First-principles data

Compound & System & Method & Wiberg bond order from Pt to the ligand's C & Lowest Wiberg bond order from Pt to hydroxide & Highest Wiberg bond order from Pt to hydroxide & Lowest Wiberg bond order from Pt to water & Highest Wiberg bond order from Pt to water \\
\hline
[Pt(C$_{5}$H$_{7}$O$_{2}$)(OH)$_{3}$(H$_{2}$O)$_{2}$] species in an aqueous medium & octahedral, singlet, ligand bound by 1 C; ligand, in any protonation state: acetylacetonate & ωB97M-V/SMD//B3LYP-D4 with no outer waters & 0.68 & 0.45 & 0.59 & 0.16 & 0.26 \\